Calculated properties

formula	case	functional	remark	electron-impact total ionization cross section (TICS) at 200 eV [Å²]	electron-impact total ionization cross section (TICS) at 500 eV [Å²]	electron-impact total ionization cross section (TICS) at 1000 eV [Å²]
gaseous CF3CF2CH3	name: 1,1,1,2,2-pentafluoropropane	binary-encounter-Bethe (BEB) theory on G0W0 levels//ωB97X-D3(BJ)	not checked against measurements	10.3	6.80	4.32
gaseous TaF5(NH3)	name: amminepentafluorotantalum	binary-encounter-Bethe (BEB) theory on G0W0 levels//ωB97X-D3(BJ)	not checked against measurements	11.4	7.50	4.76
gaseous TiF3(OH)	name: trifluoro(hydroxo)titanium	binary-encounter-Bethe (BEB) theory on G0W0 levels//ωB97X-D3(BJ)	not checked against measurements	7.87	5.19	3.30